First-principles data

Al$_3$GaBP$_5$ (Cm, #8) by GFN1-xTB (tight binding) → average volume per atom 19.6 Å³ per atom
zinc-blende cadmium telluride (F$\bar{4}$3m, #216) by DFT-HSE06 → theoretical bandgap 1.50 eV; vs observed: band gap 1.5 eV (zinc blende)
Pb$_3$ZnS$_4$ (P$\bar{4}$3m, #215) by MACE-MPA-0 (machine-learned potential) → average volume per atom 31.5 Å³ per atom
Pd$_5$AuIn$_4$ (Immm, #71) by DFT-PBEsol → density of states within about 0.2 eV of the Fermi energy 0.350 states/eV per atom
Te$_2$PtS$_6$ (C2/m, #12), under uniaxial strain of -0.75% in the [010] direction by rev-vdW-DF2 → strain energy 0.420 meV per atom, uniaxial stress (tension positive) -0.742 GPa
BeP$_2$ (beryllium diphosphide) (P2$_1$/c, #14) by GLLB-SC → hole conductivity effective mass (directional harmonic mean) 0.446 m0
cubic Laves phase lanthanum dialuminide (Fd$\bar{3}$m, #227) by MACE-MPA-0 (machine-learned potential) (remark: without LO-TO splitting) → top zone-centre optical mode 279 cm⁻¹
Zn$_2$Pb$_3$SnS$_6$ (P3m1, #156) by DFT-PBEsol (remark: doubtful) → length of lattice vector c 19.83 Å